r2SCAN + dilute-defect thermodynamics gives Hf_Si–Si_i complex in tetragonal Hf2Si in I4/mcm (lowest-energy configuration found) (remark: not checked against measurements) an apparent activation energy of defect formation at 300 °C in the perfectly stoichiometric compound of 7.77 eV, an apparent activation energy of defect formation at 300 °C for a 0.2 at.% Hf excess of 6.46 eV and an apparent activation energy of defect formation at 300 °C for a 0.2 at.% Si excess of 8.67 eV.
r2SCAN + dilute-defect thermodynamics gives the point defect V_Mo in tetragonal Mo5Si3 in I4/mcm (16-fold site with m.. symmetry) (remark: this method missed its lab check on diffusion in compounds) an apparent activation energy of defect formation at 300 °C in the perfectly stoichiometric compound of 1.87 eV, an apparent activation energy of defect formation at 300 °C for a 0.2 at.% Mo excess of 2.30 eV and an apparent activation energy of defect formation at 300 °C for a 0.2 at.% Si excess of 1.24 eV.
r2SCAN + dilute-defect thermodynamics gives Si_Rh–Rh_i complex in cubic RhSi in P2_13 (lowest-energy configuration found) (remark: not checked against measurements) an apparent activation energy of defect formation at 300 °C in the perfectly stoichiometric compound of 4.91 eV, an apparent activation energy of defect formation at 300 °C for a 0.2 at.% Rh excess of 5.99 eV and an apparent activation energy of defect formation at 300 °C for a 0.2 at.% Si excess of 3.77 eV.
RPBE + dilute-defect thermodynamics gives the point defect V_Al in tetragonal Al4Ca in I4/mmm (multiplicity 4, site-symmetry group -4m2) (remark: the same calculation in r2SCAN missed its lab check on diffusion in compounds) an apparent activation energy of defect formation at 300 °C in the perfectly stoichiometric compound of 0.62 eV, an apparent activation energy of defect formation at 300 °C for a 0.2 at.% Al excess of 0.74 eV and an apparent activation energy of defect formation at 300 °C for a 0.2 at.% Ca excess of 0.07 eV.